Simulation summary

r²SCAN+rVV10 gives Eu4OBr6 in P63mc a Pugh's ductility index (B/G) of 2.42, a longitudinal sound velocity of 3.13 km s⁻¹, a shear-wave speed c_s of 1.61 km s⁻¹, a Debye velocity of 1.81 km s⁻¹, a Debye temperature θ_D of 178 K and an amorphous limit of the lattice thermal conductivity of 0.39 W m⁻¹ K⁻¹.
DFT (r2SCAN) predicts that CuTl3F6 in No. 166 has an effective mass of electrons of 8.60 m_e.
DFT (r2SCAN) gives InPd12Y4 in No. 229 an unscreened Drude plasma energy of 3.07 eV, an energy of the lowest plasmon mode of 9.89 eV, an α_s (opaque sample) of 44 %, a T_vis of a 10 nm film of 20 % and an average interband ε₂ between 800 and 2500 nm of 32.
DFT (r2SCAN) predicts that YAu3Zn9 in C2/m has a hyperbolic spectral bandwidth Δ(ħω) of 0.00 eV and an average interband ε₂ between 800 and 2500 nm of 57.
r²SCAN+U+rVV10 gives Cu2Pb2Cl7 in No. 12 a mean Pb Bader volume of 25.9 Å^3, a mean Cu Bader volume of 13.4 Å^3 and a mean Cl Bader volume of 30.5 Å^3.
r²SCAN+rVV10 gives Tb(HSeO3)(SeO3)·2H2O in No. 19 a ⟨q_Bader⟩(Tb) of 2.30 e, a ⟨q_Bader⟩(H) of 0.63 e, a ⟨q_Bader⟩(Se) of 2.10 e and a ⟨q_Bader⟩(O) of -1.21 e.
DFT (r2SCAN) predicts that PbAuGd in No. 216 has an absorption cross section per unit volume of a small sphere in water from 400 to 700 nm of 13 μm²/μm³ and an absorption cross section per unit volume of a small sphere in water from 700 to 1350 nm of 2.6 μm²/μm³.
DFT (r2SCAN) predicts that La2AgIrO6 in R-3 has a 4d orbital population per Ag atom (occupied states) of 9.7, a normalized first moment of the occupied Ag 4d projected density of states about the VBM of -2.75 eV, a 5d orbital population per La atom (occupied states) of 1.1, a normalized first moment of the occupied La 5d projected density of states about the VBM of -4.00 eV, a 4f orbital population per La atom (occupied states) of 0.2 and a normalized first moment of the occupied La 4f projected density of states about the VBM of -2.91 eV.
DFT (r2SCAN) predicts that Sn2Hf5C3 in No. 166 has a Hf 5d PDOS at E_F (states/eV/Hf atom) of 0.36, a Sn 5s PDOS at E_F (states/eV/Sn atom) of 0.022, a Sn 5p PDOS at E_F (states/eV/Sn atom) of 0.20 and a C 2p PDOS at E_F (states/eV/C atom) of 0.054.
r²SCAN+U predicts that VGaZnO4 in No. 12 (remark: Some of its fitted couplings may be false, so none of these values can be relied on) has a critical temperature for antiferromagnetic order of 28 K, a T_MF of 36 K, a Θ_CW of 6.7 K, a bandwidth of the spin-wave dispersion of 12 meV, a fastest spin-wave speed of 3.4 km s⁻¹ and a smallest spin wave velocity of 1.9 km s⁻¹.
r²SCAN+rVV10 predicts that SnCs2IBrCl2 in No. 107 has a hole eff. mass (ab plane) of 0.17 m_e.
DFT (r2SCAN) gives PdRhYGe2 in No. 129 an intensity reflection coefficient at 450 nm of 45 %, an intensity reflection coefficient at 550 nm of 49 %, an intensity reflection coefficient at 633 nm of 55 % and an intensity reflection coefficient at 650 nm of 57 %.
r²SCAN+U predicts that NpCoCd2O6 in No. 14 has an effective electron mass at 20° to the a direction of 5.2 m_e, an electron mass 20° off the ab-plane normal of 7.9 m_e and a b-axis electron effective mass of 16 m_e.
DFT (r2SCAN) gives MgRh5Zn4 in P4/mmm an intensity reflection coefficient at 450 nm of 50 %, an intensity reflection coefficient at 550 nm of 46 %, an intensity reflection coefficient at 633 nm of 46 % and an intensity reflection coefficient at 650 nm of 48 %.
DFT (r2SCAN) predicts that the 121Sb Mössbauer spectrum of Ti3NbSb in P-1 has an isomeric shift of Sb referred to InSb of 2.49 mm/s, a Sb quadrupole coupling constant of -1.37 mm/s, an electric field gradient (EFG) V_zz at antimony nuclei of 3.12 ×10²¹ V/m² and an asymmetry parameter η of the Sb EFG tensor of 0.28.
r²SCAN+rVV10 gives Bi2HgRb4 in No. 166 an energy separation ΔE to the next valence band of 0.00 eV.